Calculated properties

Within r2SCAN, oxygen interstitial close to the amorphous ZrO2/amorphous Al2O3 interface (2.7 Å into the amorphous ZrO2 from interface 1, bonded to 1 Al + 1 O at charge +2, bonded to 3 Al at charge -2) (remark: one site in one model; a metastable level in HSE06; includes a wider rearrangement of the stack; the defect moves or rebonds away from this site; not converged with the cell's size; its depth differs with its charge; the same calculation in HSE06 missed its lab check) is found to have a transition level above valence band of amorphous ZrO2 (0/-1) of 1.25 eV.